Calculated properties

Zr3Ti2Sb3 (P6_3/mcm, No. 193) was studied in DFT-r2SCAN (remark: With all its spins parallel, the crystal lies 1.4 meV per spin above this order in r2SCAN, which is far less than in the model. So its spins don't follow the model, and none of these values can be relied on), where its Neel temperature equals 126 K, its mean field temperature equals 185 K, its Curie Weiss temperature equals -15 K, its magnon bandwidth equals 172 meV, its fastest magnon speed equals 41 km/s and its slowest magnon speed equals 29 km/s. Within r²SCAN+U, Ba3CrZr2O9 (C2/m) is found to have a Neel temperature of 17 K, a mean field temperature of 29 K, a Curie Weiss temperature of -29 K, a magnon bandwidth of 7.8 meV, a fastest magnon speed of 5.5 km/s and a slowest magnon speed of 1.1 km/s. Ca2Mn2O2SeS (Cm, No. 8) was studied in DFT-r2SCAN, where its Neel temperature equals 202 K, its mean field temperature equals 631 K, its Curie Weiss temperature equals -687 K, its magnon bandwidth equals 65 meV and its fastest magnon speed equals 23 km/s. K2CdNiF6 (Fm-3m, No. 225) was studied in r²SCAN+U, where its Neel temperature equals 3.3 K, its mean field temperature equals 8.1 K, its Curie Weiss temperature equals -22 K, its magnon bandwidth equals 4.0 meV, its fastest magnon speed equals 2.5 km/s and its slowest magnon speed equals 0.57 km/s.